First-principles data

PBE gives the V(In) (q = 0) defect in CuPt-ordered In₀.₅Ga₀.₅Sb (R3m, no. 160) (28-atom host supercell) a mean outward shift of the defect site's first shell of neighbours of -0.437 Å and a largest shift of a host atom of 0.534 Å.
PBE gives a neutral Pt vacancy in RuPt2 (Immm) (27-atom cell) a mean outward shift of the defect site's first shell of neighbours of -0.070 Å and a largest shift of a host atom of 0.118 Å.
PBEsol predicts that the Hf(Ti) (q = 0) defect in trigonal Hf1 N3 Ti2 (P-3m1, no. 164) (24-atom host supercell) has a mean outward shift of the defect site's first shell of neighbours of 0.035 Å and a largest shift of a host atom of 0.046 Å.
PBE predicts that the V(Se) (q = 0) defect in orthorhombic ordered ZnS₀.₂₅Se₀.₂₅Te₀.₅ (Amm2, no. 38) (32-atom host supercell) has a mean outward shift of the defect site's first shell of neighbours of -0.017 Å and a largest shift of a host atom of 0.821 Å.
PBE predicts that the V(C) (q = 0) defect in hexagonal C1 Si1 (P6₃/mmc, no. 194) (48-atom host supercell) has a mean outward shift of the defect site's first shell of neighbours of 0.060 Å and a largest shift of a host atom of 0.060 Å.
PBE gives a neutral Hg vacancy (site 2 of 3) in HgCdS2 (Cm) (36-atom cell) a mean outward shift of the defect site's first shell of neighbours of -0.107 Å and a largest shift of a host atom of 0.163 Å.
PBEsol gives a neutral Si vacancy (site 1 of 2) in GeSi5N8 (I-4) (28-atom cell) a mean outward shift of the defect site's first shell of neighbours of 0.108 Å and a largest shift of a host atom of 0.190 Å.
PBE gives the V(Ge) (q = 0) defect in tetragonal Ge2 N4 Si1 (I-42d, no. 122) (28-atom host supercell) a mean outward shift of the defect site's first shell of neighbours of 0.061 Å and a largest shift of a host atom of 0.123 Å.
LDA gives the Co(Si) (q = 0) defect in quaternary Heusler MnFeCoSi (32-atom host supercell) a mean outward shift of the defect site's first shell of neighbours of 0.037 Å and a largest shift of a host atom of 0.052 Å.
r²SCAN gives the Hg(Se) (q = 0) defect (site 2 of 2) in trigonal Hg6 S1 Se2 Te3 (P3m1, no. 156) (36-atom host supercell) a mean outward shift of the defect site's first shell of neighbours of 0.225 Å and a largest shift of a host atom of 0.544 Å.
PBE gives a neutral Br antisite on the As site (site 2 of 2) in Cu₆As₂P₃Br₃ (R3, rhombohedral) (28-atom simulation cell) a mean outward shift of the defect site's first shell of neighbours of 0.159 Å and a largest shift of a host atom of 0.903 Å.
PBE gives a neutral Pt vacancy in Li2PtOsO6 (R-3) (40-atom cell) a mean outward shift of the defect site's first shell of neighbours of 0.114 Å and a largest shift of a host atom of 1.343 Å.
LDA gives the V(Si) (q = 0) defect in rutile-type SiO₂ (24-atom host supercell) a mean outward shift of the defect site's first shell of neighbours of 0.102 Å and a largest shift of a host atom of 0.131 Å.
PBE predicts that the Mg(Zn) (q = 0) defect (site 2 of 5) in monoclinic ordered Mg₀.₃₇₅Zn₀.₆₂₅O (Pm, no. 6) (32-atom host supercell) has a mean outward shift of the defect site's first shell of neighbours of -0.020 Å and a largest shift of a host atom of 0.031 Å.
r²SCAN gives the Au(Sc) (q = 0) defect in hexagonal Au1 Ge1 Sc1 (P6₃mc, no. 186) (36-atom host supercell) a mean outward shift of the defect site's first shell of neighbours of -0.005 Å and a largest shift of a host atom of 0.121 Å.
PBEsol gives the Al(Sb) (q = 0) defect (site 2 of 3) in rhombohedral ordered Ga₀.₇₅Al₀.₂₅As₀.₂₅Sb₀.₇₅ (R3m, no. 160) (32-atom host supercell) a mean outward shift of the defect site's first shell of neighbours of -0.102 Å and a largest shift of a host atom of 0.110 Å.